the reactant complex of the gas-phase oxidative addition Rh(EtCp) + PH3 → RhH(EtCp)(PH2), triplet by ωB97X-D3(BJ) => phosphorus–hydrogen distance for the bond that the reaction cleaves 1.41 Å, Mayer bond order of the P–H bond broken in the reaction 0.94, d(Rh–P) for the bond formed by the reaction 2.25 Å, Mayer bond index of the Rh-P bond that the reaction creates 0.87, d(Rh–H) for the bond formed by the reaction 3.14 Å, Mayer bond index of the Rh-H bond that the reaction creates 0.00